monoclinic Y2Zr2N3 (C2/m) by r²SCAN → elongation of the crystal's equilibrium form 1.18, equilibrium crystal shape (ECS) flatness 1, largest {hkl} Wulff area fraction 67 %, area-weighted mean surface energy from the Wulff construction 1.396 J m-2, E_form (5 nm NP) -1.477 eV atom⁻¹, degree of sphericity of the equilibrium crystal habit 0.83
Ti5Co3 (P4/mmm) by r²SCAN → elongation of the crystal's equilibrium form 1, equilibrium crystal shape (ECS) flatness 1.073, largest {hkl} Wulff area fraction 46 %, area-weighted mean surface energy from the Wulff construction 2.22 J m-2, E_form (5 nm NP) -0.044 eV atom⁻¹, degree of sphericity of the equilibrium crystal habit 0.94
chalcopyrite zinc tin phosphide by r²SCAN+rVV10 → elongation of the crystal's equilibrium form 1.08, equilibrium crystal shape (ECS) flatness 1, largest {hkl} Wulff area fraction 34 %, area-weighted mean surface energy from the Wulff construction 1.00 J m-2, E_form (5 nm NP) -0.093 eV atom⁻¹, degree of sphericity of the equilibrium crystal habit 0.97
Ta4CN (C2/m) by r²SCAN → elongation of the crystal's equilibrium form 1.12, equilibrium crystal shape (ECS) flatness 1.01, area-weighted mean surface energy from the Wulff construction 2.431 J m-2, E_form (5 nm NP) -0.537 eV atom⁻¹, degree of sphericity of the equilibrium crystal habit 0.86
tetragonal Cu3GeSe4 (I-42m) by r²SCAN+rVV10 → elongation of the crystal's equilibrium form 1, equilibrium crystal shape (ECS) flatness 1.02, largest {hkl} Wulff area fraction 27 %, area-weighted mean surface energy from the Wulff construction 0.65 J m-2, E_form (5 nm NP) -0.195 eV atom⁻¹, degree of sphericity of the equilibrium crystal habit 0.97
monoclinic Ni15O16 (C2/m) by r²SCAN → elongation of the crystal's equilibrium form 1, equilibrium crystal shape (ECS) flatness 1.02, area-weighted mean surface energy from the Wulff construction 1.033 J m-2, E_form (5 nm NP) -1.046 eV atom⁻¹, degree of sphericity of the equilibrium crystal habit 0.81
Y5Al3C4 (P4/mbm) by r²SCAN → elongation of the crystal's equilibrium form 1.03, equilibrium crystal shape (ECS) flatness 1, largest {hkl} Wulff area fraction 34 %, area-weighted mean surface energy from the Wulff construction 1.48 J m-2, E_form (5 nm NP) -0.320 eV atom⁻¹, degree of sphericity of the equilibrium crystal habit 0.95
Ag2S (Cmcm) by r²SCAN+rVV10 (remark: with most of the surface rearranged) → elongation of the crystal's equilibrium form 1.14, equilibrium crystal shape (ECS) flatness 1.039, largest {hkl} Wulff area fraction 37 %, area-weighted mean surface energy from the Wulff construction 0.54 J m-2, E_form (5 nm NP) -0.022 eV atom⁻¹, degree of sphericity of the equilibrium crystal habit 0.91
trigonal LiCaZn2Ge2 (P-3m1) by r²SCAN → elongation of the crystal's equilibrium form 1, equilibrium crystal shape (ECS) flatness 1.2, largest {hkl} Wulff area fraction 38 %, area-weighted mean surface energy from the Wulff construction 0.73 J m-2, E_form (5 nm NP) -0.322 eV atom⁻¹, degree of sphericity of the equilibrium crystal habit 0.92
orthorhombic Sc4Se3S (Cmmm) by r²SCAN+rVV10 → elongation of the crystal's equilibrium form 1.01, equilibrium crystal shape (ECS) flatness 1.01, largest {hkl} Wulff area fraction 67 %, area-weighted mean surface energy from the Wulff construction 0.714 J m-2, E_form (5 nm NP) -1.795 eV atom⁻¹, degree of sphericity of the equilibrium crystal habit 0.81
hexagonal NbMn2 (P6_3/mmc) by r²SCAN → elongation of the crystal's equilibrium form 1.12, equilibrium crystal shape (ECS) flatness 1, largest {hkl} Wulff area fraction 40 %, area-weighted mean surface energy from the Wulff construction 2.312 J m-2, E_form (5 nm NP) 0.206 eV atom⁻¹, degree of sphericity of the equilibrium crystal habit 0.97
tetragonal Hf3Ge (P4_2/n) by r²SCAN → elongation of the crystal's equilibrium form 1.02, equilibrium crystal shape (ECS) flatness 1, largest {hkl} Wulff area fraction 19 %, area-weighted mean surface energy from the Wulff construction 1.999 J m-2, E_form (5 nm NP) -0.207 eV atom⁻¹, degree of sphericity of the equilibrium crystal habit 0.97
monoclinic Ta7S12 (C2/m) by r²SCAN+rVV10 → elongation of the crystal's equilibrium form 1.01, equilibrium crystal shape (ECS) flatness 5.55, largest {hkl} Wulff area fraction 73 %, area-weighted mean surface energy from the Wulff construction 0.49 J m-2, E_form (5 nm NP) -1.128 eV atom⁻¹, degree of sphericity of the equilibrium crystal habit 0.59
orthorhombic TiRhGe (Ima2) by r²SCAN → elongation of the crystal's equilibrium form 1.02, equilibrium crystal shape (ECS) flatness 1.05, largest {hkl} Wulff area fraction 34.4 %, area-weighted mean surface energy from the Wulff construction 1.75 J m-2, E_form (5 nm NP) -0.628 eV atom⁻¹, degree of sphericity of the equilibrium crystal habit 0.95
tetragonal HfAu (P4/nmm) by r²SCAN → elongation of the crystal's equilibrium form 1, equilibrium crystal shape (ECS) flatness 1.09, largest {hkl} Wulff area fraction 38.9 %, area-weighted mean surface energy from the Wulff construction 1.73 J m-2, E_form (5 nm NP) -0.315 eV atom⁻¹, degree of sphericity of the equilibrium crystal habit 0.93
rhombohedral In7Te10 (R32) by r²SCAN+rVV10 (remark: with most of the surface rearranged) → elongation of the crystal's equilibrium form 1.65, equilibrium crystal shape (ECS) flatness 1, area-weighted mean surface energy from the Wulff construction 0.37 J m-2, E_form (5 nm NP) -0.314 eV atom⁻¹
tetragonal Ca5Bi3O (I4/mcm) by r²SCAN+rVV10 → elongation of the crystal's equilibrium form 1.07, equilibrium crystal shape (ECS) flatness 1, largest {hkl} Wulff area fraction 24 %, area-weighted mean surface energy from the Wulff construction 0.751 J m-2, E_form (5 nm NP) -1.390 eV atom⁻¹, degree of sphericity of the equilibrium crystal habit 0.96
orthorhombic Nb7B4C4 (Immm) by r²SCAN → elongation of the crystal's equilibrium form 1.02, equilibrium crystal shape (ECS) flatness 1.41, largest {hkl} Wulff area fraction 62 %, area-weighted mean surface energy from the Wulff construction 1.959 J m-2, E_form (5 nm NP) -0.561 eV atom⁻¹, degree of sphericity of the equilibrium crystal habit 0.83
ScHf2Sb (Cmcm) by r²SCAN+rVV10 → elongation of the crystal's equilibrium form 1, equilibrium crystal shape (ECS) flatness 1.43, largest {hkl} Wulff area fraction 37 %, area-weighted mean surface energy from the Wulff construction 1.527 J m-2, E_form (5 nm NP) -0.328 eV atom⁻¹, degree of sphericity of the equilibrium crystal habit 0.91
orthorhombic Sc5SbS4 (Immm) by r²SCAN+rVV10 → elongation of the crystal's equilibrium form 1.01, equilibrium crystal shape (ECS) flatness 1.06, largest {hkl} Wulff area fraction 59 %, area-weighted mean surface energy from the Wulff construction 0.70 J m-2, E_form (5 nm NP) -1.760 eV atom⁻¹, degree of sphericity of the equilibrium crystal habit 0.83
tetragonal La8SnBi5 (I-4) by r²SCAN → elongation of the crystal's equilibrium form 1, equilibrium crystal shape (ECS) flatness 1, area-weighted mean surface energy from the Wulff construction 0.78 J m-2, E_form (5 nm NP) -0.886 eV atom⁻¹, degree of sphericity of the equilibrium crystal habit 0.98
tetragonal Hf4CN (I4_1md) by r²SCAN → elongation of the crystal's equilibrium form 1.01, equilibrium crystal shape (ECS) flatness 1, largest {hkl} Wulff area fraction 53 %, area-weighted mean surface energy from the Wulff construction 2.32 J m-2, E_form (5 nm NP) -0.750 eV atom⁻¹, degree of sphericity of the equilibrium crystal habit 0.94
rhombohedral Fe6Ga (R-3m) by r²SCAN → elongation of the crystal's equilibrium form 1, equilibrium crystal shape (ECS) flatness 1.04, area-weighted mean surface energy from the Wulff construction 2.29 J m-2, E_form (5 nm NP) 0.138 eV atom⁻¹, degree of sphericity of the equilibrium crystal habit 0.97
parkerite (Ni3Bi2S2) by r²SCAN+rVV10 → elongation of the crystal's equilibrium form 1.13, equilibrium crystal shape (ECS) flatness 1.7, largest {hkl} Wulff area fraction 37 %, area-weighted mean surface energy from the Wulff construction 0.687 J m-2, E_form (5 nm NP) -0.231 eV atom⁻¹, degree of sphericity of the equilibrium crystal habit 0.88